Calculated properties

| Formula | Symmetry | Functional | Result |
|---|---|---|---|
| monoclinic TiInZnF₆ | C2/c | r2SCAN+U | Zn 3d orbital occupancy per atom 10; zinc 3d band centre (filled states only, valence band top at zero) -6.10 eV; In 5s orbital occupancy per atom 1.9; indium 5s band centre (filled states only, valence band top at zero) -2.25 eV; In 5p orbital occupancy per atom 0.3; indium 5p band centre (filled states only, valence band top at zero) -5.84 eV |
| monoclinic AuFe₂RbI₈ | C2/m | r2SCAN+U+rVV10 | Rb 4p orbital occupancy per atom 6.0; rubidium 4p band centre (filled states only, valence band top at zero) -10.75 eV; Fe 3d orbital occupancy per atom 6.1; iron 3d band centre (filled states only, valence band top at zero) -5.50 eV; Au 5d orbital occupancy per atom 9.6; gold 5d band centre (filled states only, valence band top at zero) -3.34 eV |